Computed values

formula & symmetry & system & method & remark & result \\
\hline
isolated system of two neutral lanthanum atoms & - & lowest state found, E(AB) − E(A) − E(B) & scalar-relativistic Hartree-Fock & not checked against measurements & two-body interaction energy at 1.4 Å separation 90.05 eV; two-body interaction energy at 1.5 Å separation 62.61 eV; two-body interaction energy at 1.6 Å separation 43.29 eV; two-body interaction energy at 1.8 Å separation 20.57 eV; two-body interaction energy at 2 Å separation 9.513 eV; two-body interaction energy at 2.2 Å separation 4.152 eV \\
CaNi$_{2}$P$_{2}$ & No. 139 & - & RPBE & not checked against measurements & total Fermi surface area, summed over both spins 24.2 Å⁻²; average Fermi velocity 5.09 ×10⁵ m/s; DOS at E$_{F}$ 0.448 states/(eV atom) \\
tetragonal P42/nmc Hf$_{0.5}$Zr$_{0.5}$O$_{2}$ with Mg substituting 3.12% of the cation sites and charge-compensating vacancies on 1.56% of the O sites & - & lattice-matched to the polar phase's (111) plane under +2% biaxial strain, own minimum-energy orientation, cation disorder from a single Zr$_{16}$Hf$_{15}$MgO$_{63}$ SQS & r2SCAN+rVV10 & the tetragonal cell is distorted, and is tetragonal only on average & effective coordination number (ECN) of Mg 5.0; mean bond length at Mg sites 2.072 Å; effective coordination number (ECN) of Hf 6.5; mean bond length at Hf sites 2.131 Å; effective coordination number (ECN) of Zr 6.4; mean bond length at Zr sites 2.143 Å \\
V_O with 2 added F near the a-Al$_{2}$O$_{3}$/a-InGaZn$_{4}$O$_{7}$ interface & - & z = 1.9 Å into amorphous Al$_{2}$O$_{3}$, with z = 0 at interface 1 & HSE06 & one site in one model; not checked against measurements & −ΔE for the capture of 2 free F atoms, with q = 0 before and after capture 12.05 eV \\
thermal ALD process for IrAl with Ir(CH$_{2}$CHCH$_{2}$)$_{3}$ as the first precursor and Al(CH$_{3}$)$_{3}$ as the second reactant on Al- and Ir-co-terminated IrAl(110) & - & doses: 10 Pa for 2 s then 100 Pa for 10 s, with 5 s purges & a mean-field microkinetic model on r2SCAN+rVV10//rev-vdW-DF2 (worse than guessing on published processes) & this model missed its lab check; the model has no sink for the precursor's carbon, so any that stays limits growth; no growth of IrAl, with solid C favoured; that may be false, as this functional puts deposition too far uphill; not yet steady & net Al deposition per ALD cycle at 300 °C 0.010 atoms/nm²; net Ir deposition per ALD cycle at 300 °C 0.00 atoms/nm² \\
t-ZrO$_{2}$ (110) slab in vacuum (P42/nmc, 6 cation layers) & - & indexed with a = 3.6 Å, b = 3.6 Å, c = 5.2 Å, coverage of 2 HCl per 26 Å² on each surface & r2SCAN+rVV10 & not checked against measurements; it may have no barrier to the lower form; sensitive to the arrangement of H; only metastable; the k-mesh can miss a band edge & energy from the valence band maximum to the vacuum level (average of both surfaces) 8.12 eV; electron affinity χ (two-surface average) 4.29 eV; calculated electronic band gap (counting any surface states) 3.8 eV \\
reaction TiCpCl3* + H* → TiCpCl2* + HCl* on Si-terminated C54-TiSi2(111) & - & - & RPBE//rev-vdW-DF2 & this method puts whole depositions too far uphill & reaction energy for separately adsorbed reactants and products 1.03 eV \\
fluorinated bixbyite In$_{2}$O$_{3}$(111), F areal density 3.4 × 10¹⁴ cm⁻² & - & top In atom (originally bonded to 3 O and 3 F) carrying 2 CH3 (the surface has 2 F fewer), lateral cell area of 1.78 nm² & r2SCAN+rVV10 & a state may be metastable & Bader net atomic charge (NAC) of In 1.46 e; total net charge on the ligands (Bader) -0.70 e; outward relaxation of the In atom 2.82 Å; shortest In-surface bond distance, d$_{min}$ 2.18 Å; remaining back-bond count of the In atom to the surface 2 \\
a 5-atom Ni cluster on bare AlN(10-10) & - & unreacted with the surface & r2SCAN+rVV10 & this method missed its lab check; the program warned about an electronic state & energy of the heaped or upright form less the flat-lying form 0.63 eV \\
non-crystalline SiO$_{2}$ carrying 4.1 OH per nm² of surface & - & C atom (in a molecule with no bond to the surface; bonded to 3 H and N; one of 4 alike) of intact adsorbed SiMe2(NMe2)2, surface coverage 0.69 nm⁻² & r2SCAN ΔSCF on r2SCAN+rVV10 geometries & its lab check passed, but had no case like this; one small patch, and a learned potential made the glass; the surface is metastable, as it has a lower form & E$_{B}$(C 1s) (adsorbate-free surface E$_{vac}$ = 0, calibrated to one experimental line) 291.42 eV \\
indium zinc oxide (amorphous, 1 In per 5 Zn) & - & O atom (bonded to 1 In and 3 Zn; 2.01 Å from the defect) at an O vacancy holding two H (charge +2; as one H on metal and a hydroxyl; the missing O was bonded to 1 In and 3 Zn; nearest metals Zn at 1.9 Å, Zn at 2.2 Å, In at 2.3 Å, Zn at 2.8 Å and Zn at 3.1 Å) & r²SCAN & such values missed their lab check; a learned potential made the glass & ¹⁷O NMR quadrupolar coupling parameter C_Q -2.43 MHz; η$_{Q}$ 0.40 \\
Ti2N & P42/mnm & dissolved Mo, rich limits set by the pure elements or spontaneous vacancies, ignoring other compounds & optB86b-vdW on r2SCAN geometries & the same calculation in r2SCAN missed its lab check & activation energy for Ti-vacancy-mediated diffusion at equilibrium under Ti-rich conditions, referenced to the most stable site 6.82 eV; equilibrium E$_{a}$ for Ti-vacancy-assisted diffusion from the ground-state site, N-rich 4.65 eV \\
amorphous InGaZnO$_{4}$ quenched at 270 K/ps & - & O atom (bonded to 1 Ga and 2 Zn; 3.30 Å from the defect) at an O vacancy (charge 0; the missing O was bonded to 1 In and 3 Zn; nearest metals In at 1.4 Å, Zn at 1.7 Å, Zn at 2.1 Å, Zn at 2.4 Å and Ga at 3.7 Å) & LAK on r2SCAN geometries & such values missed their lab check; a learned potential made the glass & ¹⁷O NMR quadrupolar coupling parameter C_Q 3.13 MHz \\
gaseous CH3CF2⁺ & - & singlet, cation of: 1,1-difluoroethyl radical & ωB97X-D3(BJ) & - & ZPE 1.316 eV; highest harmonic vibrational frequency 3199 cm⁻¹ \\
one W atom on free-standing monolayer 1H-MoSe2 with O in place of one Se of the upper face & - & - & RPBE on r2SCAN+rVV10 geometries & the same calculation in r2SCAN+rVV10 missed its lab check; a lower state that displaces an atom of the sheet isn't counted & binding strength at the deepest site, measured from the isolated atom (positive if bound) 3.44 eV; energy at the most stable site relative to an adatom on the pristine sheet -2.47 eV \\
gaseous Co(tmeda)Cl & - & tmeda: tetramethylethylenediamine & ωB97X-D3(BJ) & - & dipole moment μ 9.25 D \\
non-crystalline Al$_{2}$O$_{3}$ carrying 7.2 OH per nm² of surface & - & surface O atom (bonded to 2 Al; accepting an H bond from N; 2.4 Å below the adsorbate-free surface's top heavy atom) beside reacted W(NtBu)2(NMe2)2 (turned into C12H31N4W (with H from the slab, on O)), surface coverage 0.45 nm⁻² & r2SCAN on r2SCAN+rVV10 geometries & one small patch, and a learned potential made the glass; the surface is metastable, as it has a lower form; other products may be lower & atoms-in-molecules (AIM) charge on O in the ground state -1.62 e; final-state Bader charge of O, including the core-hole charge -0.92 e \\
monoclinic HfO$_{2}$ & No. 14 & O-site As (As$_\text{O}$), O sublattice position coordinated by 4 Hf atoms, mean separation 2.20 Å, total spin magnetization 1 μB (charge state +4), 0 μB (charge state +3) & HSE06 + one-dimensional multiphonon theory & it has rearranged away from the named sites; one charge is never the lowest (negative U); an unsure charge correction; the host also self-traps holes; the repulsion is overstated; depends on where the coupling is taken; such values missed their lab check badly, and real capture can be far faster & hole capture cross section by direct multiphonon emission at room temperature for the defect in charge state +3 1.5e-23 cm²; hole capture cross section by direct multiphonon emission at 450 K for the defect in charge state +3 2.6e-22 cm²; C$_{p}$ (300 K, direct multiphonon capture, defect charge q = +3 before capture) 9.8e-17 cm³/s; activation energy of the hole capture cross section near 300 K for charge state +3 0.19 eV \\
polar orthorhombic (Pca21) ZrO2 with Mg on 3.12% of the cation sites and compensating vacancies on 1.56% of the O sites & - & stress-free, one quasi-random Zr31MgO63 cell, lowest unconstrained path found for polarization reversal in 32 formula units & r2SCAN+rVV10 & - & transition-state volume per cation 33.83 Å^3; calculated electronic band gap (at the transition state) 4.4 eV \\
gallium zinc oxide (amorphous, 5 Ga per 1 Zn) & - & Zn atom (bonded to 5 O; 2.39 Å from the defect) at interstitial H (charge -1; as a hydroxyl; nearest metals Zn at 2.4 Å, Ga at 2.4 Å, Ga at 2.9 Å, Ga at 3.1 Å and Ga at 3.6 Å) & r²SCAN & such values missed their lab check; a learned potential made the glass; metals trap two of the electrons, and in HSE06 such forms are almost never as stable as charge +1; includes a lasting rearrangement of the glass & ⁶⁷Zn NMR quadrupolar coupling parameter C_Q 9.4 MHz; η$_{Q}$ 0.79 \\
the gas-phase abstraction HfF4 + H → HfF3 + HF & - & - & PW6B95-D3(BJ)//ωB97X-D3(BJ) & the same calculation in ωB97M-V missed its lab check on activation energies; the saddle lies below the separated products; strong spin-orbit coupling is left out & enthalpy of the doublet transition state relative to the separated reactants at 298 K 92.3 kJ mol⁻¹ \\
ordered Hf$_{0.5}$Zr$_{0.5}$O$_{2}$ & No. 4 & O-site S (S$_\text{O}$), chemically ordered alloy, host site 2a with 2 Zr/1 Hf/1 O coordination, d$_{avg}$ = 2.21 Å & G0W0 from r2SCAN + r2SCAN relaxation energies & an unsure finite-size correction; the host's gap may be too narrow; not converged with the cell's size; not checked against measurements & transition level ε(4+/2+) measured from the VBM 1.24 eV \\
one Ag atom on free-standing pristine graphene, at 4% biaxial tension & - & where the adatom comes to rest & r2SCAN+rVV10 & this method missed its lab check & d$_{⊥}$ from the sheet mid-plane 2.59 Å \\
electron-impact production of H⁺ from gaseous LaH with neutral La and 2 free electrons in the final state & - & - & CCSD(T)//ωB97X-D3(BJ) & not checked against measurements; includes a large, rough spin-orbit shift; spin-contaminated; an atom's spin-orbit lowering may be too small & thermochemical reaction threshold ΔE(0 K) 16.22 eV \\